Calculated properties

With DFT-HSE06, we obtain for CaAgSb in F-43m, cubic a computed band gap of 0.63 eV.
Calculations on Mn2CoIn in F-43m, cubic (-1.5% biaxial strain in the (111) plane) with CHGNet 0.3.0 (machine-learned potential) (remark: not the ground state) yield a lowest optical phonon at the zone centre (negative if imaginary) of 135.8 cm⁻¹.
With DFT-r2SCAN, we obtain for Zr4Al in I4/m, tetragonal a computed band gap of 0.00 eV.
Calculations on Ba2SrBr6 in P-62m, hexagonal with AM05 yield a computed smallest direct gap of 3.676 eV.